{"compound": "amorphous HfO2 with 6.7 OH per nm²", "system": "reaction O-[C3H7Cl2Si]* + HfCl4 → O-HfCl3* + [C3H7Cl2Si]Cl* at a full inhibitor layer of trichloro(propyl)silane (bound by Si(nPr)Cl3 + H* → SiC3H7Cl2* + HCl; 2.5 per nm²), less one molecule per cell,, 1.19 nm² cell", "method": "optB88-vdW//r2SCAN+rVV10", "remark": "not checked against measurements; one patch of a glass that a learned potential made", "final-state energy with products adsorbed, relative to reactants at infinite separation [eV]": -0.59}